DFT results

Formula & Case & Functional & Y-O distance at the transition state (a bond that the reaction forms) [Å] & H-O distance at the transition state (a bond that the reaction forms) [Å] & H-C distance at the transition state (a bond that the reaction forms) [Å] & O-H distance at the transition state (a bond that the reaction breaks, shorter of two) [Å] & O-H distance at the transition state (a bond that the reaction breaks, longer of two) [Å] & Y-C distance at the transition state (a bond that the reaction breaks, shortest of 5) [Å] \\
\hline
α-cristobalite SiO2(101) with a single-silanol density of 4.9 nm⁻² & reaction O-Y(MeCp)2* + H2O → O-Y(MeCp)(OH)* + MeCpH (co-reactant's ligand exchange; following O-H* + Y(MeCp)3 → O-Y(MeCp)2* + MeCpH; the grafted Y is bonded to one O and one OH of the surface), slab area 1.63 nm² per cell & r2SCAN+rVV10 & 2.22 & 1.44 & 1.27 & 1.05 & 1.40 & 2.69 \\